Calculated properties

We ran r²SCAN on the (001) surface plane of rock salt NbC (film 9.0 angstroms in thickness) and found that its density of states within about 0.2 eV of the Fermi energy is 0.376 states/eV per atom.

When a slab model of the (11-20) surface of Bi (thickness t ≈ 12 Å) is calculated with GGA-PBE (remark: doubtful), the density of states within about 0.2 eV of the Fermi energy is 0.125 states/eV per atom.

We ran GGA-PBEsol on the (100) surface plane of umangite (Cu3Se2) (film 9.4 angstroms in thickness) and found that its density of states within about 0.2 eV of the Fermi energy is 0.669 states/eV per atom.

When the (001) surface of ZrGe2 (space group Cmcm) (5.7 Å film) is calculated with GGA-PBEsol (remark: doubtful), the density of states within about 0.2 eV of the Fermi energy is 0.519 states/eV per atom.